Task: estimate the r2SCAN on HSE06 geometries result for the (Mg_Si–Sc_Si) defect complex in 4H-SiC [P6_3mc, hexagonal] (4H polytype, charge -1, spin 1, on the hexagonal site of Si and the quasi-cubic site of Si, about C1 symmetry, nucleus: Si with 4 C at 1.81 to 1.89 Å, 1.81 Å from the atom with the most spin) (remark: the ground state is unsure; the isotropic part lacks core polarization).
Answer: isotropic ²⁹Si hyperfine coupling a 12.8 MHz and axial ²⁹Si hyperfine coupling b (A∥ = a + 2b) 0.25 MHz

Task: estimate the PBEsol on HSE06 geometries result for the (Au_Si–Mn_i) defect complex in diamond cubic Si [Fd-3m, cubic] (charge +1, spin 3/2, about C3v symmetry, nucleus: Si with 3 Si at 2.35 to 2.37 Å, 1 Au at 2.50 Å and 1 Mn at 2.72 Å, 2.72 Å from the atom with the most spin, mean of 3 alike) (remark: may be spin-contaminated; sensitive to the k-mesh; the isotropic part lacks core polarization).
Answer: isotropic ²⁹Si hyperfine coupling a 14.8 MHz and axial ²⁹Si hyperfine coupling b (A∥ = a + 2b) 4.43 MHz